Simulation summary

1. Ba3GeO5 (I4/mcm, tetragonal): PBEsol formation energy per atom -2.62 eV atom⁻¹